Computed values

| compound | symmetry | case | theory | remark | result |
|---|---|---|---|---|---|
| Ti2TaNbC4 | P4mm | Hf substituting for Ti (site 1 of 2), 1 in 8 | r2SCAN+SOC | doubtful: it includes the strain energy of another functional's geometry | substitution energy 0.12 eV |
| AgIr₃Sc₄ | R3̄m | neutral Ir-on-Ag antisite, 32-atom cell, from the pure elements | r2SCAN+SOC | doubtful: it includes the strain energy of another functional's geometry | formation energy -1.41 eV |
| Ga₂S₂Te | I4₁md | Ga-site Se, 1 in 12 | DFT-PBEsol | - | substitution energy 3.01 eV |
| FePtSb₂Ti₂ | I4̄2d | - | BEEF-vdW | - | calculated band gap 0.83 eV |
| CoO₄V | C2/m | - | PET-OMat-S (machine-learned potential) | - | bulk modulus 158 GPa |
| CoFe₄Ge₂Ir | P4̄m2 | - | r2SCAN+rVV10 | - | density of states within about 0.4 eV of the Fermi level 0.556 states/eV per atom; spin polarisation near the Fermi level -27.66 %; largest spin moment on one atom 2.936 μB |
| ZnS | P3m1 | Sn substituting for S (site 8 of 8), 1 in 24 | vdW-DF2 | doubtful: it includes the strain energy of another functional's geometry | substitution energy 4.20 eV |
| C₃Ge₁₀Si₃ | P3m1 | neutral Ge monovacancy (site 3 of 10), 48-atom cell, from the pure elements | DFT-HSE06 | doubtful: it includes the strain energy of another functional's geometry | formation energy 0.68 eV |
| Na₂PS₄Tl | I4̄2m | neutral Na monovacancy, 32-atom cell, from the pure elements | r2SCAN+SOC | doubtful: it includes the strain energy of another functional's geometry | formation energy 3.26 eV |
| F₄La₂S₂Sr | I4/mmm | - | r2SCAN+SOC | - | calculated band gap 2.18 eV |
| AgGaHg₂Te₄ | I4̄2m | Te-site Sb, 1 in 16 | r2SCAN+SOC | doubtful: it includes the strain energy of another functional's geometry | substitution energy 0.88 eV |
| Ca₂Fe₂Ge₂N | C2/m | N-site C, 1 in 4 | DFT-PBEsol | - | substitution energy 1.51 eV |
| Al₅Ca₄NiO₁₃ | P4̄2c | middle pair | DFT-HSE06 | doubtful: the cell, or its vacuum, may be too small for this result | interaction energy of the pair (negative for attraction) 0.011 eV |
| Ag₂FePd₉ | P4/mmm | neutral Ag-on-Pd antisite (site 1 of 4), 24-atom cell | PBEsol+DMFT | - | largest lasting moment of a d shell in the paramagnet 2.855 μB; largest instantaneous moment of a d shell 2.950 μB |
| ZrAuGa | Pnma | (010) surface, 8.0 Å film | DFT-r2SCAN | - | mean distance to the nearest neighbour 2.643 Å; distance between the film's outermost nuclei 6.628 Å; shortest distance between two atoms 2.495 Å |
| Br₄HgLi₂ | P4̄2m | neutral Br monovacancy, 28-atom cell, from the pure elements | DFT-HSE06 | doubtful: it includes the strain energy of another functional's geometry | formation energy 2.45 eV |